Simulation summary

Within CCSD(T)//PBE0-D3(BJ), the gas-phase reaction GeH3Et → GeH2Et + H is found to have a bond dissociation enthalpy at 298 K of 357.6 kJ/mol.